Task: estimate the PBEsol + Landauer transport result for the fcc Cu(111)–B32 LiAl(110) contact (layers listed bottom to top, 10:2 commensurate supercell, up to 1.2% strain, close-packed directions misaligned by 6° between successive crystals) (remark: the same calculation in r2SCAN missed its lab check on sharp joins of pure metals; an idealized interface).
Answer: specific resistance 7.15 fΩ m², 1 − T̄ for electrons incident from the lower Cu (T̄ = mean transmission probability) 90.6 %, average reflection probability of electrons arriving from the overlying LiAl 59.0 % and G/A (Landauer) 0.1046 ×10¹⁵ S/m²

Q: What does LDA + Landauer transport give for the fcc Cu(111) / Ti-terminated Mn5Si3-type Ti5Si3(10-10) junction (layers listed bottom to top, 20:3 commensurate supercell, up to 1.8% strain, close-packed directions misaligned by 3° between successive crystals) (remark: the same calculation in r2SCAN missed its lab check on sharp joins of pure metals; an idealized interface; its magnetic state is unsure)?
A: The specific resistance is 3.09 fΩ m², the 1 − T̄ for electrons incident from the lower Cu (T̄ = mean transmission probability) is 82.7 %, the average reflection probability of electrons arriving from the overlying Ti5Si3 is 36.4 % and the G/A (Landauer) is 0.1924 ×10¹⁵ S/m².

Task: estimate the PBEsol + Landauer transport result for the metal-to-metal interface of fcc Ir(111) with an interfacial B dose of 3.5 × 10¹⁴ at/cm² (sequence from the lowest layer up, close-packed rows parallel, top and bottom leads aligned) (remark: the same calculation in r2SCAN missed its lab check on sharp joins of pure metals; an idealized interface).
Answer: specific resistance 0.140 fΩ m², electron reflection coefficient R (mean) 21.0 % and G/A (Landauer) 1.497 ×10¹⁵ S/m²

Task: estimate the PBEsol + Landauer transport result for the (0001) TB in TaN (WC structure) (remark: the same calculation in r2SCAN missed its lab check on pure metals' clean boundaries; sensitive to the cell, as the crystal has few channels).
Answer: specific resistance 77.9 fΩ m², electron reflection coefficient R (mean) 71.1 % and G/A (Landauer) 0.009126 ×10¹⁵ S/m²

Q: What does PBEsol + Landauer transport give for the Σ41 (443)[1-10] symmetric tilt grain boundary in CsCl-type NiAl (remark: the same calculation in r2SCAN missed its lab check on pure metals' clean boundaries)?
A: The specific resistance is 0.735 fΩ m², the electron reflection coefficient R (mean) is 44.2 % and the G/A (Landauer) is 0.6008 ×10¹⁵ S/m².

Task: estimate the r2SCAN + Landauer transport result for the Al-rich planar antiphase boundary with habit plane (1 0 0) and shift vector 1/2[1 -1 1] in OsAl with the CsCl structure (remark: this method missed its lab check on pure metals' clean boundaries).
Answer: specific resistance 2.86 fΩ m², electron reflection coefficient R (mean) 78.3 % and G/A (Landauer) 0.2738 ×10¹⁵ S/m²

Q: What does PBEsol + Landauer transport give for the Σ19 (532)[-111] symmetric tilt grain boundary in fcc Rh (remark: the same calculation in r2SCAN missed its lab check)?
A: The specific resistance is 0.445 fΩ m², the electron reflection coefficient R (mean) is 50.5 % and the G/A (Landauer) is 1.136 ×10¹⁵ S/m².

Task: estimate the PBEsol + Landauer transport result for the hcp–bcc heterophase boundary joining Re(0001) to W(110) (layers listed bottom to top, 15:14 commensurate supercell, up to 0.7% strain, close-packed directions misaligned by 11° between successive crystals) (remark: the same calculation in r2SCAN missed its lab check; an idealized interface; may not be converged).
Answer: specific resistance 1.11 fΩ m², 1 − T̄ for electrons incident from the lower Re (T̄ = mean transmission probability) 67.4 %, mean electron reflectivity seen from the upper W 43.5 % and G/A (Landauer) 0.5015 ×10¹⁵ S/m²

Q: What does LAK + Landauer transport give for the 83° (-7 -3 2)/(1 -3 2) asymmetric grain boundary in θ-CuAl2 (remark: the same calculation in r2SCAN missed its lab check on pure metals' clean boundaries; a form of nearly equal energy has another resistance)?
A: The specific resistance is 0.783 fΩ m², the mean probability of electron backscattering into the (-7 -3 2) grain for incidence from that grain is 41.4 %, the mean probability of electron backscattering into the (1 -3 2) grain for incidence from that grain is 42.6 % and the G/A (Landauer) is 0.5362 ×10¹⁵ S/m².

Task: estimate the PBEsol with spin–orbit coupling + Landauer transport result for the Σ3 (552)/(112) asymmetric tilt boundary about [1-10] in CsCl-type IrAl (remark: the same calculation in r2SCAN missed its lab check on pure metals' clean boundaries; may not be converged).
Answer: specific resistance 7.03 fΩ m², electron reflection coefficient R (mean) 68.3 % and G/A (Landauer) 0.09728 ×10¹⁵ S/m²

Task: estimate the r2SCAN + Landauer transport result for the Σ9 (552)/(-1-12)[1-10] asymmetric tilt grain boundary in bcc Nb (remark: this method missed its lab check).
Answer: specific resistance 0.559 fΩ m², mean probability of electron backscattering into the (552) grain for incidence from that grain 50.9 %, mean probability of electron backscattering into the (-1-12) grain for incidence from that grain 51.4 % and G/A (Landauer) 0.9152 ×10¹⁵ S/m²

Q: What does r2SCAN + Landauer transport give for the (10-15)[1-210] symmetric tilt grain boundary in hcp Re (remark: this method missed its lab check; may depend on the cell's size; may not be converged)?
A: The specific resistance is 1.13 fΩ m², the electron reflection coefficient R (mean) is 62.2 % and the G/A (Landauer) is 0.5489 ×10¹⁵ S/m².